Computed values

| compound | symmetry | method | shear modulus (Hill average) [GPa] | Young's modulus (Hill average) [GPa] | Poisson's ratio (Hill average) | longitudinal speed of sound in a polycrystal [km/s] | transverse speed of sound in a polycrystal [km/s] | elastic Debye temperature [K] |
|---|---|---|---|---|---|---|---|---|
| La3ScBiSb3 | Amm2 | PET-OMat-S (machine-learned potential) | 24.60 | 63.68 | 0.294 | 3.608 | 1.948 | 201.5 |